First-principles data

compound, symmetry, case, method, remark, result
Y3RuGa3Ge2, P-62m, -, r2SCAN+SOC, -, density of electronic states g(E) within roughly 0.2 eV on either side of the Fermi level 0.281 states/eV per atom
hexagonal BaSn, "P6_3/mmc, #194", fixed BaBi cell, optPBE-vdW, doubtful, density of electronic states g(E) within roughly 0.2 eV on either side of the Fermi level 1.765 states/eV per atom
cubic Fe4GaSc, "F-43m, #216", ferromagnetic alignment, PBEsol+SOC, -, density of electronic states g(E) within roughly 0.2 eV on either side of the Fermi level 0.694 states/eV per atom; largest local spin magnetic moment μ_spin 1.639 μ_B; largest magnitude of the atomic orbital moment μL 0.043 μ_B
AgAuSn, F-43m, -, AM05, -, density of electronic states g(E) within roughly 0.2 eV on either side of the Fermi level 0.367 states/eV per atom; avg. Fermi velocity vF 11.19 10⁵ m/s
Ta6IrRh, Pm-3, on the lattice of Mo6IrRh, HSE, -, density of electronic states g(E) within roughly 0.2 eV on either side of the Fermi level 0.309 states/eV per atom
monoclinic Ag2CuLa2, "C2/m, #12", -, TASK, -, density of electronic states g(E) within roughly 0.2 eV on either side of the Fermi level 0.686 states/eV per atom
orthorhombic Ir5Pd, "Cmmm, #65", -, GGA-PBEsol, -, density of electronic states g(E) within roughly 0.2 eV on either side of the Fermi level 1.075 states/eV per atom
tetragonal CaGa2GePd, "I4mm, #107", -, GGA-PBEsol, -, density of electronic states g(E) within roughly 0.2 eV on either side of the Fermi level 0.332 states/eV per atom
hexagonal FePu2, "P-62m, #189", -, rVV10, doubtful, density of electronic states g(E) within roughly 0.2 eV on either side of the Fermi level 3.211 states/eV per atom; spin polarization near EF 70.34 %; largest local spin magnetic moment μ_spin 4.804 μ_B
hexagonal tricobalt nitride (Co3N), "P6_322, #182", -0.8% (10-10) biaxial strain, HSE, -, density of electronic states g(E) within roughly 0.2 eV on either side of the Fermi level 0.098 states/eV per atom; spin polarization near EF 27.91 %; largest local spin magnetic moment μ_spin 1.472 μ_B
rhombohedral CGe6Pb3, "R3m, #160", -, EV93, -, density of electronic states g(E) within roughly 0.2 eV on either side of the Fermi level 0.406 states/eV per atom
Ag5Cu, P4/mmm, -, r²SCAN, -, density of electronic states g(E) within roughly 0.2 eV on either side of the Fermi level 0.260 states/eV per atom; G_VRH 25.94 GPa; aggregate Young's modulus Y (VRH) 72.15 GPa; elastic modulus C11 149.2 GPa; elastic modulus C12 79.28 GPa; elastic modulus C13 103.0 GPa
Cu3Au-type Pt3Sn, -, -2% strain applied along the [111] axis, r2SCAN-L, -, density of electronic states g(E) within roughly 0.2 eV on either side of the Fermi level 0.305 states/eV per atom; avg. Fermi velocity vF 2.913 10⁵ m/s; strain energy 3.948 meV/atom; stress along the uniaxial loading direction (positive for tension) -3.787 GPa
trigonal V5W4, "P-3m1, #164", -, r²SCAN, -, density of electronic states g(E) within roughly 0.2 eV on either side of the Fermi level 0.977 states/eV per atom
tetragonal CaNiSb2, "P4/nmm, #129", -, r²SCAN, -, density of electronic states g(E) within roughly 0.2 eV on either side of the Fermi level 0.498 states/eV per atom
monoclinic AuInSb4Sn4, "P2, #3", at 4.5 GPa, HSE, -, density of electronic states g(E) within roughly 0.2 eV on either side of the Fermi level 0.412 states/eV per atom